Simulation summary

r²SCAN gives the N self-interstitial (N_i) in yttrium hafnium nitride Y2HfN3 (Immm, No. 71) an interstitial nitrogen binding energy of -1.36 eV, a volume occupied by a single inserted N atom of 10.4 Å^3 and a M_tot(host cell + one N atom) − M_tot(host cell) of 0.00 μ_B. r²SCAN predicts that an interstitial N atom (N_i) in Hf7SiO16 (P1, No. 1) has an interstitial nitrogen binding energy of -4.00 eV, a volume occupied by a single inserted N atom of 4.5 Å^3 and a M_tot(host cell + one N atom) − M_tot(host cell) of 1 μ_B. r²SCAN gives interstitial N in ZrTaCu (P4/nmm) an interstitial nitrogen binding energy of 3.25 eV, a volume occupied by a single inserted N atom of 7.6 Å^3 and a M_tot(host cell + one N atom) − M_tot(host cell) of 0.00 μ_B. r²SCAN predicts that interstitial N in Ti3Nb2B6 (Cmmm) has an interstitial nitrogen binding energy of 0.72 eV, a volume occupied by a single inserted N atom of 5.8 Å^3 and a M_tot(host cell + one N atom) − M_tot(host cell) of 0.00 μ_B. r²SCAN predicts that an interstitial N atom (N_i) in intermetallic Co7Ga3 (C2/m, No. 12) has an interstitial nitrogen binding energy of -0.90 eV, a volume occupied by a single inserted N atom of 7.0 Å^3 and a M_tot(host cell + one N atom) − M_tot(host cell) of -1.09 μ_B. r²SCAN gives an interstitial N atom (N_i) in Zr8C4O (P-4m2, No. 115) an interstitial nitrogen binding energy of 4.42 eV, a volume occupied by a single inserted N atom of -0.8 Å^3 and a M_tot(host cell + one N atom) − M_tot(host cell) of 0.00 μ_B. r²SCAN+rVV10 predicts that interstitial N in Cd3BeSe4 (P-43m) has an interstitial nitrogen binding energy of -2.97 eV, a volume occupied by a single inserted N atom of 13.2 Å^3 and a M_tot(host cell + one N atom) − M_tot(host cell) of 1 μ_B. r²SCAN gives an interstitial N atom (N_i) in iridium monoboride (IrB) (P-6m2, No. 187) an interstitial nitrogen binding energy of -1.43 eV, a volume occupied by a single inserted N atom of 10.4 Å^3 and a M_tot(host cell + one N atom) − M_tot(host cell) of 0.00 μ_B. r²SCAN gives interstitial N in Ir2Ge5 (C2/c) an interstitial nitrogen binding energy of -1.59 eV, a volume occupied by a single inserted N atom of 8.7 Å^3 and a M_tot(host cell + one N atom) − M_tot(host cell) of 0.00 μ_B. r²SCAN gives an interstitial N atom (N_i) in intermetallic SrPr4Sn15 (P4/mmm, No. 123) (remark: sensitive to the k-mesh) an interstitial nitrogen binding energy of -0.69 eV. r²SCAN gives interstitial N in CrB-type YSi (Cmcm) (remark: in a cell of 12 atoms) an interstitial nitrogen binding energy of 1.02 eV and a volume occupied by a single inserted N atom of 4.3 Å^3. r²SCAN predicts that an interstitial N atom (N_i) in cubic lutetium(III) oxide has an interstitial nitrogen binding energy of -4.04 eV, a volume occupied by a single inserted N atom of 6.8 Å^3 and a M_tot(host cell + one N atom) − M_tot(host cell) of 1 μ_B. r²SCAN gives interstitial N in Fe7Co (Im-3m) an interstitial nitrogen binding energy of 0.01 eV, a volume occupied by a single inserted N atom of 3.1 Å^3 and a M_tot(host cell + one N atom) − M_tot(host cell) of -1.4 μ_B. r²SCAN predicts that interstitial N in TiIrO4 (Cmmm) has an interstitial nitrogen binding energy of -3.71 eV, a volume occupied by a single inserted N atom of 12.2 Å^3 and a M_tot(host cell + one N atom) − M_tot(host cell) of 2.8 μ_B. r²SCAN gives an interstitial N atom (N_i) in calcium lutetium oxide CaLu2O4 (Pnma, No. 62) an interstitial nitrogen binding energy of -4.04 eV, a volume occupied by a single inserted N atom of 13.5 Å^3 and a M_tot(host cell + one N atom) − M_tot(host cell) of 1 μ_B.